DFT results

HfZrTi2S8 (space group Pm, No. 6) was studied in GGA-PBE, where its volume per atom equals 19 Å³ per atom.

Within GGA-PBEsol, SnSi3O8 (space group Pmmm, No. 47) (biaxially strained by +2% in the (001) plane) is found to have a volume per atom of 9 Å³ per atom.

L10 iron palladium was studied in EAM (force field), where its volume per atom equals 13 Å³ per atom.

Within LAK, SnSi2CGe2 (space group I-4m2, No. 119) is found to have a volume per atom of 20 Å³ per atom.